According to r2SCAN, Ir 4f core electrons in A15 IrV3 (No. 223) (reference: iridium, in space group 225) has a binding energy from the Fermi level of 60.80 eV, a binding energy shift of 0.00 eV, an initial state part of the shift of -0.21 eV and a screening part of the shift of 0.21 eV.
At the r2SCAN level, Sn 3d core electrons in Ru2Sn2Zn3 (No. 62) (reference: white tin, in space group 141) shows a binding energy from the Fermi level of 484.90 eV, a binding energy shift of 0.00 eV, an initial state part of the shift of -0.24 eV and a screening part of the shift of 0.24 eV.
According to r2SCAN, C 1s core electrons in cubic tantalum carbide (reference: graphite, in space group 194) has a binding energy from the Fermi level of 282.87 eV, a binding energy shift of -1.53 eV, an initial state part of the shift of -0.22 eV and a screening part of the shift of -1.31 eV.
According to r2SCAN, Si 2p core electrons in orthorhombic Pt3Si (reference: silicon, in space group 227) has a binding energy from the Fermi level of 100.21 eV, a binding energy shift of 1.42 eV, an initial state part of the shift of 1.48 eV and a screening part of the shift of -0.06 eV.